Computed values

the reaction (CH3)3CNH2* → CH3C(CH2)(CH3)NH2* + H* on Ru(0001) precovered with 7.9 NH per nm², 1.02 nm² cell; optB88-vdW//rev-vdW-DF2 (remark: the same calculation in rev-vdW-DF2 missed its lab check on clean surfaces' barriers); change in transition-state energy from the clean surface, with both energies relative to the gas: 0.88 eV